Al2In4Ca3 (C2/m)
functional: DFT-r2SCAN
ε2 at 0.5 eV excluding the intraband (Drude) term: 33
ε2 at 0.75 eV excluding the intraband (Drude) term: 24
ε2 at 1 eV excluding the intraband (Drude) term: 27
ε2 at 1.25 eV excluding the intraband (Drude) term: 30
ε2 at 1.5 eV excluding the intraband (Drude) term: 30
ε2 at 2 eV excluding the intraband (Drude) term: 24

Sn7Gd3 (Cmmm)
functional: DFT-r2SCAN
ε2 at 0.5 eV excluding the intraband (Drude) term: 88
ε2 at 0.75 eV excluding the intraband (Drude) term: 65
ε2 at 1 eV excluding the intraband (Drude) term: 47
ε2 at 1.25 eV excluding the intraband (Drude) term: 40
ε2 at 1.5 eV excluding the intraband (Drude) term: 32
ε2 at 2 eV excluding the intraband (Drude) term: 24

Mn2U (Fd-3m)
functional: DFT-r2SCAN
ε2 at 0.5 eV excluding the intraband (Drude) term: 71
ε2 at 0.75 eV excluding the intraband (Drude) term: 56
ε2 at 1 eV excluding the intraband (Drude) term: 62
ε2 at 1.25 eV excluding the intraband (Drude) term: 54
ε2 at 1.5 eV excluding the intraband (Drude) term: 54
ε2 at 2 eV excluding the intraband (Drude) term: 28

FeMn (Imma)
functional: DFT-r2SCAN
ε2 at 3 eV excluding the intraband (Drude) term: 15
ε2 at 5 eV excluding the intraband (Drude) term: 8.0

Pd14TaMg (P4/mmm)
functional: DFT-r2SCAN
ε2 at 3 eV excluding the intraband (Drude) term: 14
ε2 at 5 eV excluding the intraband (Drude) term: 5.8

Mo5W2V5 (C2/m)
functional: DFT-r2SCAN
ε2 at 0.5 eV excluding the intraband (Drude) term: 108
ε2 at 0.75 eV excluding the intraband (Drude) term: 57
ε2 at 1 eV excluding the intraband (Drude) term: 42
ε2 at 1.25 eV excluding the intraband (Drude) term: 38
ε2 at 1.5 eV excluding the intraband (Drude) term: 33
ε2 at 2 eV excluding the intraband (Drude) term: 27

Ba2Ag6In (P-3m1)
functional: DFT-r2SCAN
ε2 at 0.5 eV excluding the intraband (Drude) term: 63
ε2 at 0.75 eV excluding the intraband (Drude) term: 40
ε2 at 1 eV excluding the intraband (Drude) term: 32
ε2 at 1.25 eV excluding the intraband (Drude) term: 26
ε2 at 1.5 eV excluding the intraband (Drude) term: 21
ε2 at 2 eV excluding the intraband (Drude) term: 15

CuNi4Sb (C2/m)
functional: DFT-r2SCAN
ε2 at 0.5 eV excluding the intraband (Drude) term: 77
ε2 at 0.75 eV excluding the intraband (Drude) term: 49
ε2 at 1 eV excluding the intraband (Drude) term: 32
ε2 at 1.25 eV excluding the intraband (Drude) term: 24
ε2 at 1.5 eV excluding the intraband (Drude) term: 19
ε2 at 2 eV excluding the intraband (Drude) term: 13

GaTi3C (Cmcm)
functional: DFT-r2SCAN
ε2 at 0.5 eV excluding the intraband (Drude) term: 30
ε2 at 0.75 eV excluding the intraband (Drude) term: 16
ε2 at 1 eV excluding the intraband (Drude) term: 14
ε2 at 1.25 eV excluding the intraband (Drude) term: 18
ε2 at 1.5 eV excluding the intraband (Drude) term: 20
ε2 at 2 eV excluding the intraband (Drude) term: 19

Np2ClF6 (Immm)
functional: r2SCAN+U
ε2 at 3 eV excluding the intraband (Drude) term: 0.16
ε2 at 5 eV excluding the intraband (Drude) term: 0.76

SnAg3Mg (Cmcm)
functional: DFT-r2SCAN
ε2 at 3 eV excluding the intraband (Drude) term: 12
ε2 at 5 eV excluding the intraband (Drude) term: 3.5

InAg6Ca2 (P-3m1)
functional: DFT-r2SCAN
ε2 at 3 eV excluding the intraband (Drude) term: 2.7
ε2 at 5 eV excluding the intraband (Drude) term: 3.9

AlRuCoFe (F-43m)
functional: DFT-r2SCAN
ε2 at 0.5 eV excluding the intraband (Drude) term: 19
ε2 at 0.75 eV excluding the intraband (Drude) term: 20
ε2 at 1 eV excluding the intraband (Drude) term: 17
ε2 at 1.25 eV excluding the intraband (Drude) term: 19
ε2 at 1.5 eV excluding the intraband (Drude) term: 19
ε2 at 2 eV excluding the intraband (Drude) term: 36

Ni5InSi (P4/mmm)
functional: DFT-r2SCAN
ε2 at 3 eV excluding the intraband (Drude) term: 9.6
ε2 at 5 eV excluding the intraband (Drude) term: 6.3

Pt2IrCoLa6 (R3)
functional: DFT-r2SCAN
ε2 at 3 eV excluding the intraband (Drude) term: 9.8
ε2 at 5 eV excluding the intraband (Drude) term: 7.3

VLaSi (P4/nmm)
functional: DFT-r2SCAN
ε2 at 3 eV excluding the intraband (Drude) term: 17
ε2 at 5 eV excluding the intraband (Drude) term: 7.4

DyPtAl (Pnma)
functional: DFT-r2SCAN
ε2 at 0.5 eV excluding the intraband (Drude) term: 44
ε2 at 0.75 eV excluding the intraband (Drude) term: 44
ε2 at 1 eV excluding the intraband (Drude) term: 43
ε2 at 1.25 eV excluding the intraband (Drude) term: 35
ε2 at 1.5 eV excluding the intraband (Drude) term: 25
ε2 at 2 eV excluding the intraband (Drude) term: 15

Ga3PtSr2 (Fmmm)
functional: DFT-r2SCAN
ε2 at 3 eV excluding the intraband (Drude) term: 4.2
ε2 at 5 eV excluding the intraband (Drude) term: 4.6

Na2HgPb (F-43m)
functional: DFT-r2SCAN
ε2 at 0.5 eV excluding the intraband (Drude) term: 24
ε2 at 0.75 eV excluding the intraband (Drude) term: 24
ε2 at 1 eV excluding the intraband (Drude) term: 21
ε2 at 1.25 eV excluding the intraband (Drude) term: 18
ε2 at 1.5 eV excluding the intraband (Drude) term: 18
ε2 at 2 eV excluding the intraband (Drude) term: 36

TcRbCl6 (R-3m)
functional: r2SCAN+rVV10
ε2 at 3 eV excluding the intraband (Drude) term: 3.3
ε2 at 5 eV excluding the intraband (Drude) term: 2.4

GaAg2PdSc4 (R-3m)
functional: DFT-r2SCAN
ε2 at 3 eV excluding the intraband (Drude) term: 8.3
ε2 at 5 eV excluding the intraband (Drude) term: 8.3

AlTaAu2 (P4mm)
functional: DFT-r2SCAN
ε2 at 3 eV excluding the intraband (Drude) term: 16
ε2 at 5 eV excluding the intraband (Drude) term: 11

K2RbTe3 (Cmcm)
functional: r2SCAN+rVV10
ε2 at 3 eV excluding the intraband (Drude) term: 1.5
ε2 at 5 eV excluding the intraband (Drude) term: 5.5

epsilon-Ag3Sn (Pmmn)
functional: DFT-r2SCAN
ε2 at 0.5 eV excluding the intraband (Drude) term: 51
ε2 at 0.75 eV excluding the intraband (Drude) term: 29
ε2 at 1 eV excluding the intraband (Drude) term: 20
ε2 at 1.25 eV excluding the intraband (Drude) term: 22
ε2 at 1.5 eV excluding the intraband (Drude) term: 19
ε2 at 2 eV excluding the intraband (Drude) term: 24

Sc3O2N (Immm)
functional: DFT-r2SCAN
ε2 at 0.5 eV excluding the intraband (Drude) term: 18
ε2 at 0.75 eV excluding the intraband (Drude) term: 5.7
ε2 at 1 eV excluding the intraband (Drude) term: 15
ε2 at 1.25 eV excluding the intraband (Drude) term: 5.2
ε2 at 1.5 eV excluding the intraband (Drude) term: 2.7
ε2 at 2 eV excluding the intraband (Drude) term: 1.3

Zn6NbSc2 (P6/mmm)
functional: DFT-r2SCAN
ε2 at 0.5 eV excluding the intraband (Drude) term: 25
ε2 at 0.75 eV excluding the intraband (Drude) term: 46
ε2 at 1 eV excluding the intraband (Drude) term: 36
ε2 at 1.25 eV excluding the intraband (Drude) term: 27
ε2 at 1.5 eV excluding the intraband (Drude) term: 20
ε2 at 2 eV excluding the intraband (Drude) term: 14

In8IrYb2 (P4/mmm)
functional: DFT-r2SCAN
ε2 at 0.5 eV excluding the intraband (Drude) term: 68
ε2 at 0.75 eV excluding the intraband (Drude) term: 64
ε2 at 1 eV excluding the intraband (Drude) term: 53
ε2 at 1.25 eV excluding the intraband (Drude) term: 49
ε2 at 1.5 eV excluding the intraband (Drude) term: 39
ε2 at 2 eV excluding the intraband (Drude) term: 26

Pd5MnSb (P4/mmm)
functional: DFT-r2SCAN
ε2 at 0.5 eV excluding the intraband (Drude) term: 30
ε2 at 0.75 eV excluding the intraband (Drude) term: 27
ε2 at 1 eV excluding the intraband (Drude) term: 24
ε2 at 1.25 eV excluding the intraband (Drude) term: 27
ε2 at 1.5 eV excluding the intraband (Drude) term: 34
ε2 at 2 eV excluding the intraband (Drude) term: 25

Co2Al2Si (P-3m1)
functional: DFT-r2SCAN
ε2 at 3 eV excluding the intraband (Drude) term: 8.2
ε2 at 5 eV excluding the intraband (Drude) term: 12

Au4Sc2YSi4 (Immm)
functional: DFT-r2SCAN
ε2 at 0.5 eV excluding the intraband (Drude) term: 41
ε2 at 0.75 eV excluding the intraband (Drude) term: 21
ε2 at 1 eV excluding the intraband (Drude) term: 20
ε2 at 1.25 eV excluding the intraband (Drude) term: 20
ε2 at 1.5 eV excluding the intraband (Drude) term: 22
ε2 at 2 eV excluding the intraband (Drude) term: 23

Ga4Zn3AgY2 (P-4m2)
functional: DFT-r2SCAN
ε2 at 0.5 eV excluding the intraband (Drude) term: 47
ε2 at 0.75 eV excluding the intraband (Drude) term: 42
ε2 at 1 eV excluding the intraband (Drude) term: 32
ε2 at 1.25 eV excluding the intraband (Drude) term: 23
ε2 at 1.5 eV excluding the intraband (Drude) term: 29
ε2 at 2 eV excluding the intraband (Drude) term: 22

manganese aluminum germanide (MnAlGe) (Cm)
functional: DFT-r2SCAN
ε2 at 3 eV excluding the intraband (Drude) term: 25
ε2 at 5 eV excluding the intraband (Drude) term: 13